Simulation summary

formula & symmetry & theory & hyperbolic bandwidth [eV] & CIE 1976 a,b chroma & CIELAB lightness & CIELAB a* & b* & smallest principal value of ħω_p [eV] \\
\hline
1T-titanium diselenide & - & r2SCAN+D4 & 0.00 & 18 & 66 & 15 & 10 & 0.53 \\
AlCo$_{6}$Mn$_{5}$ & Cmmm & DFT (r2SCAN) & 0.00 & 6 & 76 & -2 & -5 & 2.70 \\
Pt5Ag7 & P-3m1 & DFT (r2SCAN) & 0.00 & 8 & 83 & 0.00 & 8 & 4.22 \\
MnHf$_{4}$N$_{2}$ & Cmcm & DFT (r2SCAN) & 0.10 & 4 & 75 & 2 & 3.4 & 1.33 \\